In4SeS3 in Pm, monoclinic | DFT (r2SCAN) | electronic contribution to the dielectric constant from r2SCAN: 8.90
BiB2S4 in P4/nnc, tetragonal | DFT (r2SCAN) | electronic contribution to the dielectric constant from r2SCAN: 7.14
chalcopyrite ZnGeAs2 | DFT (r2SCAN) | electronic contribution to the dielectric constant from r2SCAN: 13.30
Ga3AsS3 in R3m, rhombohedral | DFT (r2SCAN) | electronic contribution to the dielectric constant from r2SCAN: 7.41